First-principles data

The reaction O-H* + O-SiMe(OMe)2* → (O)2SiMe(OMe)* + MeOH (later ligand exchange; following O-H* + SiMe(OMe)3 → O-SiMe(OMe)2* + MeOH; the grafted Si is bonded to one O of the surface) on amorphous SiO₂ with 4.1 × 10¹⁴ OH groups/cm² (1.45 nm² cell) was studied in r2SCAN+rVV10 (remark: one patch of a glass that a learned potential made), where its ΔZPE of the activation barrier equals -0.13 eV and its ZPE correction to the reaction energy, to the separated products equals -0.05 eV.
Within r2SCAN+rVV10, the reaction CH4(g) → CH3* + H* (dissociative adsorption; CH3 goes to the In rest atom and H to the In adatom) at an adatom and the nearest rest atom (bare In and bare In) on clean InN(0001) with a 2×2 In-adatom reconstruction (1.30 nm² cell) (remark: its electronic state is in doubt; the surface has already gained unpaired spins) is found to have a zero-point energy correction to the activation energy from the adsorbed state of -0.18 eV and a zero-point vibrational contribution to ΔE_ads in the pre-reaction state of 0.03 eV.